K7LiO4 in P-43m; LAK (remark: doubtful: it includes the strain energy of another functional's geometry); formation energy referenced to the Fm-3m phases of Li2O and K2O: 121.8 meV atom⁻¹